DFT results

With r2SCAN+D3(BJ), we obtain for C4H10N4O2 (P21/c) (applied [010]–[001] shear of +3.6%) an electron band mass of 2.56 m0.
Calculations on Au2CuGa4 (C2/m) (at p = 1 GPa) with GGA-PBEsol (remark: doubtful) yield a cell parameter along the c axis of 5.572 Å and a density of 10.29 g/cm3.
Calculations on GaIn3N3As (P3m1) with GGA-PBEsol yield a bulk elastic modulus of 105 GPa.
Calculations on NbSnS4 (P2/m) with LDA yield a N(E) within ~0.2 eV of EF of 0.461 states/eV per atom.
With r²SCAN, we obtain for Tl3V2CrO6 (C2/m) a largest on-site spin moment of 2.920 Bohr magnetons.
Calculations on Ba2PdNiSb2 (P-6m2) (-1.2% equibiaxial strain in (0001)) with MACE-MPA-0 (machine-learned potential) yield an E(ε) − E(0) of 3.657 meV atom⁻¹ and a mean in-plane stress (negative in compression) of -1.689 GPa.
Calculations on Ta7Co (Pm-3) with MACE-MPA-0 (machine-learned potential) yield an E_form of 0.0 eV atom⁻¹.
Calculations on SiI3 (R-3) with evGW0@r2SCAN yield a theoretical bandgap energy of 5.4 eV.